Tin on the gallium site (SnGa) in B2 GaCo (1-in-16 replacement) was studied in PET-OMat-S (machine-learned potential), where its substitution energy equals 1.18 eV.
Sn₂Ca₂AsP (P4mm) was studied in r²SCAN, where its volume equals 26.4 Å³ per atom.
Within vdW-DF2, a neutral aluminum vacancy (VAl) (next to 1 P and 3 Sb) in Al₃InP₃Sb (R3m) (calculated in a cell of 32 atoms) (remark: doubtful) is found to have a net spin moment of the cell of 1.021 μB.
Within r²SCAN, indium on the mercury site (InHg) in mercury sulfide (HgS) (P4₂/mnm) (1-in-16 replacement) (remark: doubtful) is found to have a substitution energy of -0.93 eV.
Within HSE, the (100) surface of PtRuW₂ (I4/mmm) (5.8-Å-thick slab) is found to have a work function of 4.66 eV.
Within r²SCAN+SOC, Al₃Ga₈ (C2/m) (remark: doubtful: it includes the strain energy of another functional's geometry) is found to have an energy of formation of 0.12 eV per atom.
A film with its surfaces parallel to the (112̄0) planes of AuK₂Cs₃As₂ (ca. 9 Å thick, in the ordered crystal's own setting) was studied in GGA-PBEsol, where its electron affinity equals 2.17 eV.
Within r²SCAN, a neutral selenium antisite on the cobalt site (SeCo) in Co₃MnSe₄ (P4̄3m) (pure-element reservoirs, 32-atom supercell) is found to have a defect formation energy of 0.92 eV.
Within GGA-PBEsol, the (010) surface of Mo₄TaTi (Cmmm) (9.5-Å-thick slab) is found to have a density of states within about 0.2 eV of the Fermi level of 1.708 states/eV per atom.
Within r²SCAN+D3(BJ), InCuSeS (Cc) is found to have an energy of mixing from CuInSe2 and CuInS2 in the I-42d structure of 1.636 meV/atom.
Within LDA, a neutral Ag-on-Ti antisite (next to 8 Al, 2 Ni and 2 Ti) in Ti4NiAgAl6 (Imm2) (24-atom cell) is found to have a density of states within about 0.4 eV of the Fermi level of 0.713 states/eV per atom.
Within HISS, the (100) surface of BiSnAu₂ (Pmmn) (8.8-Å-thick slab) (remark: doubtful) is found to have a density of states within about 0.2 eV of the Fermi level of 0.367 states/eV per atom.
Tin on the aluminum site (SnAl) in AlCu₂Hf (P6₃/mmc) (1-in-8 replacement) was studied in HSE (remark: doubtful: it includes the strain energy of another functional's geometry), where its substitution energy equals 0.28 eV.
The (101̄0) surface of Ni₃Pd (R3̄m) (4.4-Å-thick slab) was studied in GGA-PBEsol, where its mean distance to the nearest neighbour equals 2.383 Å, its distance between the film's outermost nuclei equals 3.317 Å and its shortest distance between two atoms equals 2.320 Å.
The (100) surface of VAu3 (P4/nmm) (9.3 Å film) was studied in r²SCAN+SOC, where its density of states within about 0.2 eV of the Fermi level equals 0.455 states/eV per atom.
CoFe₂ (P3̄m1) was studied in r²SCAN, where its volume equals 11.4 Å³ per atom.
Within SCAN+rVV10, an ultrathin sheet of CaPS₃ (R3̄) (2 ML) is found to have a calculated smallest direct gap of 3.248 eV.
Within r²SCAN+rVV10, rhodium on the iridium site (RhIr) in Pt₃Ir (Pm3̄m) (1-in-8 replacement) is found to have a density of states within about 0.4 eV of the Fermi level of 1.349 states/eV per atom.
Ge substituting for Ga (site 4 of 7) in Ga7AlSe7S (P3m1) (1 in 21) was studied in r²SCAN+rVV10 (remark: doubtful), where its net spin moment of the cell equals 0.250 μB and its largest spin moment on one atom equals 0.042 μB.
Sr2CuGaO3S (P4/nmm) was studied in GGA-PBEsol, where its volume equals 14.4 Å³ per atom.
Within r²SCAN, phosphorus on the sulfur site (PS) (site 1 of 2) in Y₄CS₃ (I4/mmm) (1-in-12 replacement) is found to have a density of states within about 0.4 eV of the Fermi level of 0.271 states/eV per atom.
ZnPdTi₂ (I4/mmm) was studied in SOGGA, where its density of states within about 0.4 eV of the Fermi level equals 1.088 states/eV per atom.
Within r²SCAN+D3(BJ), the (100) surface of PdCs₂S₂ (Cmc2₁) (5.5-Å-thick slab) is found to have a work function of 2.11 eV.
Within rev-vdW-DF2, WNb₂Si₆ (C222) is found to have a density of states within about 0.4 eV of the Fermi level of 0.298 states/eV per atom.